Computed values

Pt₂PdNiSi₄ [Pm, monoclinic], +2.4% equibiaxial strain in (100) by PBE => cell volume per atom 15 A^3/atom
ordered Hf₀.₂₅Zr₀.₅Ti₀.₂₅O₂ [P-42m, tetragonal], uniaxial [001] strain of -1.5% by SevenNet-l3i5 (machine-learned potential) => cell volume per atom 11 A^3/atom